Computed values

K₆FeCrS₆ (Cm, No. 8)
functional: r2SCAN
net moment: 0.00 μB per atom

CaEr₂O₄ (Pnma, No. 62)
functional: HSE06
remark: 4f levels left out
calculated least direct gap: 5.39 eV